Simulation summary

With r2SCAN, we obtain for VRhAs [Pnma] a formation energy per atom of -0.62 eV/atom.

Calculations on P4N4Cl8 [P42/n] with r2SCAN+rVV10 yield a formation energy per atom of -0.77 eV/atom. Measurements on P4N4Cl8 (P42/n) find a formation enthalpy of -259.2 kcal/mol, or -0.7025 eV/atom (combustion calorimetry).

With r2SCAN, we obtain for rhombohedral CaY₂Cu₂Al₇ [R-3m, rhombohedral] a formation energy per atom of -0.48 eV/atom.

With r2SCAN, we obtain for tetragonal Ti₂Ni₂SnSb [I-42d, tetragonal] a formation energy per atom of -0.58 eV/atom.

Calculations on monoclinic NiInS₂ [Cc, monoclinic] with r2SCAN yield a formation energy per atom of -0.54 eV/atom.

With r2SCAN+rVV10, we obtain for monoclinic C₉H₈N₄ [P2₁, monoclinic] a formation energy per atom of 0.05 eV/atom.

With r2SCAN+rVV10, we obtain for C2H10ClFeN6O3S2 [P-1] a formation energy per atom of -0.41 eV/atom.

Calculations on orthorhombic RbLa₂Br₇ [Cmmm, orthorhombic] with r2SCAN+rVV10 yield a formation energy per atom of -2.16 eV/atom.

With r2SCAN, we obtain for tetragonal SrCa₄Zn₅ [P4/mmm, tetragonal] a formation energy per atom of -0.21 eV/atom.

With r2SCAN, we obtain for La2Sc2Si2C [I4/mmm] a formation energy per atom of -0.85 eV/atom.

With r2SCAN, we obtain for tetragonal Hg₄CdF₁₂ [I4/mmm, tetragonal] a formation energy per atom of -1.54 eV/atom.

With r2SCAN, we obtain for orthorhombic YCo₂Ga [Pmma, orthorhombic] a formation energy per atom of -0.34 eV/atom.

With r2SCAN, we obtain for monoclinic Na₂SmBiS₄ [P2/m, monoclinic] a formation energy per atom of -1.50 eV/atom.

With r2SCAN+rVV10, we obtain for monoclinic Cs₂RbTlCl₄ [P2/m, monoclinic] a formation energy per atom of -2.01 eV/atom.

Calculations on ZrNi4Ga3 [R-3m] with r2SCAN yield a formation energy per atom of -0.43 eV/atom.

With r2SCAN, we obtain for Na5HgF8 [I-4] a formation energy per atom of -2.46 eV/atom.